Simulation summary

Compound & Symmetry & Case & Theory & Remark & Result \\
\hline
heavily doped InGaZnO₄ (R3m) in which 1.4×10²¹ boron atoms per cm³ replace 11.1% of the gallium atoms & - & non-SOC calculation, crystal with distinct Ga and Zn layers, ordered array of charge-neutral dopants, local symmetry C_s, undoped lattice constants from r2SCAN & HSE06 on r2SCAN geometries & not checked against measurements; another form is close in energy, and other methods may prefer it & host-band free-carrier count per dopant 0.00; computed energy gap between the highest occupied and lowest unoccupied bands of the doped cell on the k-point mesh 2.626 eV \\
a-Si₃N₄ surface model with 4.3 NH₂ sites and 4.3 NH sites per nm² & - & etch step (*N)3Si(NH2) + HF(g) + NH3(g) → (*N)2SiF(NH2) + *NH + NH3(g) (HF breaking the Si-N back bond, with NH3 as the proton's relay), surface Si with pre-reaction bonds to N of 1.73, 1.73, 1.79 and 1.79 Å, of which the 1.79 Å one breaks, lateral cell area 1.16 nm² & rev-vdW-DF2//r2SCAN+rVV10 & not checked against measurements; one patch of a glass that a learned potential made; one site of one small amorphous model; the surface is metastable, as it has a lower form & co-adsorption energy of the two reactant molecules (negative if bound) -1.42 eV \\
cubic Al₄Sb₃As & P4̄3m, #215 & carbon incorporated on the arsenic sublattice (C_As), ordered phase of the alloy & r2SCAN+rVV10 with HSE06 band edges & this method missed its lab check & most positive stable charge 0.00 e; lower end of the stable charge-state range -1 e \\
monoclinic HfO₂ & - & lanthanum incorporated on the hafnium sublattice complexed with carbon incorporated on the oxygen sublattice (La_Hf–C_O), on O bonded to 3 Hf at 2.08 Å on average, magnetization 0 μB per cell at charge +3 and 1 μB per cell at charge +2 & DD-r2SCAN & it has rearranged away from the named sites & (3+/2+) defect level above the top of the valence band 3.39 eV; (3+/2+) defect level below the bottom of the conduction band 3.19 eV \\
SiH₄ adsorbed at Co/Si-terminated CoSi(100) with 0.6 nm⁻² of pre-adsorbed iPr-dad & - & 1.56 nm² cell, iPr-dad: 1,4-diisopropyl-1,4-diazabutadiene & optB88-vdW//rev-vdW-DF2 & the same calculation in rev-vdW-DF2 missed its lab check on clean surfaces; an adsorbed state may be short-lived & adsorption energy ΔE_ads (exothermic negative) -1.16 eV \\
N₂H₄ on Cl-precovered Ir(111) (7.8 Cl/nm²) & - & surface cell area 1.03 nm² & rev-vdW-DF2 & the layer rearranges into a higher form than its reference, and a lower one may exist; the search may have missed a lower arrangement of the layer & net QTAIM charge on the adsorbate 0.40 e; work function shift upon adsorption -0.59 eV; maximum harmonic vibrational wavenumber of the adsorbate 3271 cm^-1 \\
a-InGaZnO (In:Ga:Zn = 1:2:1) & - & O atom (bonded to 1 In, 1 Ga and 1 Zn; 3.65 Å from the defect) at an O vacancy with one H 3.3 Å away (charge -1; as H on metal; the missing O was bonded to 2 Ga and 1 Zn; the metals nearest to the vacant site are In at 1.5 Å, Ga at 1.8 Å, Zn at 2.1 Å, In at 3.2 Å and Ga at 3.3 Å) & DFT-r2SCAN & such values missed their lab check; a learned potential made the glass; metals trap two of the electrons, and in HSE06 such forms are almost never as stable as charge +1 & C_Q(¹⁷O) 5.51 MHz; electric field gradient asymmetry parameter 0.06 \\
amorphous indium zinc oxide with an atomic In:Zn ratio of 2:1 & - & O atom (bonded to 3 In and 1 Zn; 3.47 Å from the defect) at an O vacancy (charge +2; the missing O was bonded to 2 In and 1 Zn; nearest metals Zn at 1.5 Å, In at 2.1 Å, Zn at 2.7 Å, In at 2.9 Å and Zn at 3.1 Å) & LAK on r2SCAN geometries & such values missed their lab check; a learned potential made the glass; the sign means little, as η is near 1 & C_Q(¹⁷O) -2.29 MHz \\
initially bare GaAs(110), after adsorbing 3.0 F per nm² & - & 1.35 nm² cell & r2SCAN+rVV10 & a rebuilt layer, which a real surface needn't reach & number of cleaved back bonds in the supercell 4 \\
2H-AlN & - & potassium incorporated on the aluminum sublattice (K_Al), total magnetic moment 0 μB for q = +2 and 1 μB for q = +1 & HISS & the spin is unsure; may be a broken-symmetry spin state; such values missed their lab check & relaxation energy in charge state +2, from the equilibrium geometry of charge state +1 0.89 eV; Huang–Rhys factor in charge state +2, starting from the geometry of charge state +1 13; effective phonon frequency ħΩ for charge state +2 in the +2/+1 configuration coordinate diagram 60 meV; relaxation energy in charge state +1, from the equilibrium geometry of charge state +2 0.91 eV; Huang–Rhys factor in charge state +1, starting from the geometry of charge state +2 13; effective phonon frequency ħΩ for charge state +1 in the +2/+1 configuration coordinate diagram 64 meV \\
sinoite (Si₂N₂O) & - & nitrogen on the oxygen site complexed with boron incorporated on the silicon sublattice (N_O–B_Si), charge -1, spin 1/2, about C1 symmetry, nucleus: O with 2 Si at 1.61 to 1.63 Å, 5.01 Å from the atom with the most spin & PBEsol on HSE06 geometries & - & ¹⁷O isotropic hyperfine coupling constant -4.39 MHz; ¹⁷O anisotropic hfi parameter (A∥ − a)/2 -0.66 MHz; C_Q(¹⁷O) -5.05 MHz; integrated spin magnetization in the atom's Voronoi volume 0.004 electrons \\
acidic Al–N hydrolysis (cluster: Al(NH₂)₂(NH₃)-NHAl(NH₂)₂(NH₃), model for: AlN, etchant: aq. H₃O⁺) & - & 3 additional explicit water molecules, 1 M etchant, hydrolysis & ωB97M-V/SMD//B3LYP-D4 & this method missed its lab check; includes the metal's uptake of water; the metal may hold too few waters; forms with a further bridge, which can be much lower, were left out & reactant-complex free energy at 25 °C, referenced to the free reactants -364.6 kJ mol⁻¹; free energy barrier to Al–N bond breaking measured from the isolated reactants at 25 °C -310.9 kJ mol⁻¹; free energy of the product complex with respect to the isolated reactants at 25 °C -363.4 kJ mol⁻¹ \\
3C-SiC & F-43m & Au on Si's site, 3C polytype, charge +2, spin 1/2, about C3v symmetry, nucleus: Au with 4 C at 2.09 to 2.10 Å, part of the defect, 2.1 Å from the atom with the most spin & DD-PBE0 on HSE06 geometries & - & integrated spin magnetization in the atom's Voronoi volume 0.176 electrons \\
clean rutile TiO₂ (110) surface & - & ordered monolayer of the phosphonic acid C6H6F9O3P (R-PO(OH)2 → RPO3H* + H*, R = 1H,1H,2H,2H-perfluorohexyl, H* on a surface anion), 3.49 × 10¹⁴ molecules/cm², 2 per cell & optB88-vdW on rev-vdW-DF2 geometries & not checked against measurements; sensitive to the slab's thickness; protons moved, so the layer isn't quite the equation's product & reaction energy per molecule relative to the uncoated surface and gas-phase molecules (negative = favorable) -3.01 eV \\
gas-phase dissociative electron attachment e⁻ + ScEt2(OH) → ScEt(OH) + C2H5⁻ & - & - & r2SCAN-D4//ωB97X-D3(BJ) & not checked against measurements & minimum energy thermochemically required for the reaction at 0 K 3.07 eV \\
the gas-phase ligand exchange GeH4 + Al(N(CH3)2)3 → GeH3N(CH3)2 + AlH(N(CH3)2)2 & - & - & transition-state theory with Eckart tunneling on PBE0-D3(BJ)//ωB97X-D3(BJ) & not checked against measurements & log₁₀[k_∞(100 °C)/(cm³ molec⁻¹ s⁻¹)] -20.2; log₁₀[k_∞(200 °C)/(cm³ molec⁻¹ s⁻¹)] -18.8; log₁₀[k_∞(300 °C)/(cm³ molec⁻¹ s⁻¹)] -17.9; log₁₀[k_∞(400 °C)/(cm³ molec⁻¹ s⁻¹)] -17.2 \\